Computed values

CsCdSb in P6_3/mmc by MGGAC -> hole effective mass (harmonic mean over directions) 0.155 m0
Mn2PtNi9 in P-3m1 by optB88-vdW (remark: doubtful: it includes the strain energy of another functional's geometry) -> heat of formation -0.07 eV per atom
Y4Ag3AuTe2 in Imm2 by PBEsol -> cell volume per atom 25.6 Å³/atom
MgO2 in Pa-3 by SCAN -> cell volume per atom 9.3 Å³/atom
Mg2BN2Br in C2/c by PBEsol -> lowest ω_opt(Γ) (< 0 if imaginary) 58.18 cm-1, mean electronic dielectric constant ε∞ 3.810, n∞ (orientational average) 1.952
GaAl4As3Sb2 in R3m by LAK (remark: doubtful: it includes the strain energy of another functional's geometry) -> heat of formation -0.39 eV per atom
Cd3Hg2Te5 in R3m by PBEsol -> G_Hill 14.03 GPa, Young's modulus (Voigt–Reuss–Hill average) 37.85 GPa, C11 64.51 GPa, C12 32.40 GPa, C13 28.09 GPa, C33 68.00 GPa
CdZn3Se2Te2 in Cm, +3.6% biaxial strain in the (001) plane, other dimensions held by HSE06 (remark: without LO-TO splitting) -> top zone-centre optical mode 181 cm-1